{"formula": "CuGa₃As₂Te₂", "sg": "P4̄m2", "xc": "PET-MAD-S 1.6 (machine-learned potential)", "shear modulus (Hill average) [GPa]": 31.81, "Young's modulus (Hill average) [GPa]": 80.29, "elastic constant C11 [GPa]": 103.8, "elastic constant C12 [GPa]": 22.13, "elastic constant C13 [GPa]": 42.08, "elastic constant C33 [GPa]": 85.85}
{"formula": "Sc₆As₃Te₂Se", "sg": "C2/m", "xc": "PET-MAD-S 1.6 (machine-learned potential)", "shear modulus (Hill average) [GPa]": 47.57, "Young's modulus (Hill average) [GPa]": 117.7, "highest zone-centre vibration of the computed cell [cm⁻¹]": 256.0, "energy of mixing from Sc2AsSe and Sc2AsTe in the R-3m structure [meV/atom]": 9.655, "Poisson's ratio (Hill average)": 0.237, "longitudinal speed of sound in a polycrystal [km/s]": 5.160}
{"formula": "LiPbP", "sg": "P4/nmm", "xc": "PET-OMAD-S+D3(BJ) (machine-learned potential)", "shear modulus (Hill average) [GPa]": 14.82, "Young's modulus (Hill average) [GPa]": 40.77, "elastic constant C11 [GPa]": 87.94, "elastic constant C12 [GPa]": 40.53, "elastic constant C13 [GPa]": 36.60, "elastic constant C33 [GPa]": 89.55}
{"formula": "RbAgS", "sg": "P6₃/mmc", "xc": "PET-OMat-S+D3(BJ) (machine-learned potential)", "shear modulus (Hill average) [GPa]": 19.77, "Young's modulus (Hill average) [GPa]": 49.76, "elastic constant C11 [GPa]": 81.95, "elastic constant C12 [GPa]": 38.35, "elastic constant C13 [GPa]": 12.80, "elastic constant C33 [GPa]": 43.65}
{"formula": "ordered Hf₀.₅Zr₀.₅Br₄", "sg": "P2", "xc": "rVV10", "shear modulus (Hill average) [GPa]": 7.76, "Young's modulus (Hill average) [GPa]": 19.89, "highest zone-centre vibration of the computed cell [cm⁻¹]": 270.1, "energy of mixing from ZrBr4 and HfBr4 in the P2/c structure [meV/atom]": -0.083, "Poisson's ratio (Hill average)": 0.281}
{"formula": "CaCu₂In", "sg": "P4/mmm", "xc": "PET-OMAD-S (machine-learned potential)", "shear modulus (Hill average) [GPa]": 23.83, "Young's modulus (Hill average) [GPa]": 63.14, "elastic constant C11 [GPa]": 101.6, "elastic constant C12 [GPa]": 36.97, "elastic constant C13 [GPa]": 49.15, "elastic constant C33 [GPa]": 70.77}
{"formula": "LaLu₂In", "sg": "P4/mmm", "xc": "MACE-MPA-0 (machine-learned potential)", "shear modulus (Hill average) [GPa]": 23.85, "Young's modulus (Hill average) [GPa]": 61.07, "elastic constant C11 [GPa]": 77.21, "elastic constant C12 [GPa]": 20.79, "elastic constant C13 [GPa]": 40.63, "elastic constant C33 [GPa]": 58.07}
{"formula": "SrPdSb", "sg": "P-6m2", "xc": "PET-OMAD-S (machine-learned potential)", "shear modulus (Hill average) [GPa]": 20.46, "Young's modulus (Hill average) [GPa]": 54.53, "elastic constant C11 [GPa]": 113.3, "elastic constant C12 [GPa]": 78.68, "elastic constant C13 [GPa]": 36.93, "elastic constant C33 [GPa]": 45.46}